Simulation summary

compound	space group	method	remark	result
InAlBP3	Pmn21	r²SCAN	-	hole mass (harmonic mean over directions) 0.280 m_e; shear modulus (Hill average) 57.12 GPa; Young's modulus (Hill average) 142.3 GPa; Poisson's ratio (Hill average) 0.246; Vickers hardness (empirical estimate) 8.625 GPa
Cu3NbSeTe3	R3m	PBEsol	-	hole mass (harmonic mean over directions) 0.360 m_e; shear modulus (Hill average) 24.71 GPa; Young's modulus (Hill average) 60.94 GPa; elastic constant C11 76.19 GPa; elastic constant C12 24.09 GPa
ordered Mg0.4Cd0.6Se0.4S0.6	Cm	SCAN+rVV10	-	hole mass (harmonic mean over directions) 0.482 m_e
AlCdInO4	R3m	PBEsol	-	hole mass (harmonic mean over directions) 2.437 m_e; shear modulus (Hill average) 37.71 GPa; Young's modulus (Hill average) 105.0 GPa; elastic constant C11 217.4 GPa; elastic constant C12 121.6 GPa
ordered Rb0.5Na0.5NbO3	Pm	LDA	doubtful: the cell's symmetry or starting geometry may have kept it from a lower structure	hole mass (harmonic mean over directions) 1.512 m_e
Sr2SCl2	P-3m1	r²SCAN+rVV10	doubtful	hole mass (harmonic mean over directions) 1.291 m_e
NaPSe3	C2/m	r²SCAN	doubtful	hole mass (harmonic mean over directions) 0.709 m_e
MgSc2O4	Cmcm	r²SCAN	-	hole mass (harmonic mean over directions) 1.095 m_e
Sr3Ca5N4F4	Cm	HSE06	doubtful	hole mass (harmonic mean over directions) 2.343 m_e
BaNiF6	R-3	PBEsol	doubtful	hole mass (harmonic mean over directions) 4.308 m_e; Poisson's ratio (Hill average) 0.322; longitudinal speed of sound in a polycrystal 3.175 km/s; transverse speed of sound in a polycrystal 1.628 km/s; elastic Debye temperature 227.1 K
Na3LiSe2	P-4m2	PBEsol	-	hole mass (harmonic mean over directions) 0.720 m_e; shear modulus (Hill average) 13.59 GPa; Young's modulus (Hill average) 34.95 GPa; elastic constant C11 46.56 GPa; elastic constant C12 19.20 GPa
ordered KSe0.25S0.75	P3m1	AM05	-	hole mass (harmonic mean over directions) 1.125 m_e; energy of mixing from KS and KSe in the P63/mmc structure 5.753 meV/atom
PbLaNaSeTe2	Cmcm	LDA	-	hole mass (harmonic mean over directions) 0.513 m_e
GaAl4P2N3	C2	PBEsol	-	hole mass (harmonic mean over directions) 1.708 m_e; shear modulus (Hill average) 73.95 GPa; Young's modulus (Hill average) 188.1 GPa; highest zone-centre vibration of the computed cell 639.8 cm⁻¹; energy of mixing from GaAl4P5 and GaAl4N5 in the I-4 structure 157.0 meV/atom; Poisson's ratio (Hill average) 0.272
InGa3Al2N6	Pmm2	TASK	-	hole mass (harmonic mean over directions) 0.709 m_e
ordered Hg0.2Zn0.8S0.2Se0.8	R3m	GAM	doubtful: the gap is so narrow that the bands may be inverted	hole mass (harmonic mean over directions) 0.184 m_e